{"compound": "indium gallium zinc oxide", "space_group": "No. 160", "system": "interstitial B atom (Bᵢ), ordered host, defect in charge state +3", "method": "HSE06", "nearest-neighbor B–O distance [Å]": 1.37, "bond-stretching force constant k between B and its nearest O neighbor [eV/Å²]": 26.5, "B–O distance (2nd to 3rd nearest O atoms) [Å]": 1.40, "k_stretch(B–O) for the 2nd–3rd closest O atoms to B [eV/Å²]": 21.0, "shortest B–Zn distance around B (×2) [Å]": 2.41, "spring constant along the B–Zn axis for each of the 2 nearest Zn atoms [eV/Å²]": 5.0}